Calculations on a Si atom occupying an As lattice site ($\mathrm{Si_{As}}$) (8-fold site) in La$_2$Ir$_4$InAs$_3$ (P$\bar{4}$m2) (1 out of 12) with HSE06 hybrid DFT yield a substitution energy of -0.05 eV.
With optB86b-vdW, we obtain for Au substituting for Pd in Mg3Pd3In (R-3m) (1 in 12) (remark: doubtful: it includes the strain energy of another functional's geometry) a substitution energy of 0.48 eV.